First-principles data

[Hg(CH2N5)(OH)(H2O)]⁰(aq), T-shaped, singlet, ligand bound by 1 ring N; ligand, in any protonation state: 5-aminotetrazolate
functional: ωB97M-V/SMD//B3LYP-D4 with no outer waters
WBI between Hg and the donor N atom in the ligand ring: 0.41
Hg–OH Wiberg bond index: 0.46